First-principles data

We ran SevenNet-l3i5 (machine-learned potential) on HfV2C3 (C2/m) and found that its incompressibility is 270 GPa.
When SbCoO$_3$ (No. 146) is calculated with PBE, the net magnetization is 0.00 μB/atom.
We ran PBEsol on B2 ScRu (Pm-3m) (at 8 GPa) and found that its near-Fermi-level density of states (DOS, window half-width ≈ 0.2 eV) is 0.832 states/eV per atom, its mean Fermi speed is 5.608 10⁵ m/s and its temperature of fusion (T$_{fus}$) is 2272 K. As measured, ScRu (B2, Pm-3m) at ambient pressure has a melting point of 2473 K.
We ran HSE06@PBE on SnGeSSe (Pmc21) (-2% biaxial strain in the (001) plane) and found that its computed bandgap energy is 0.73 eV.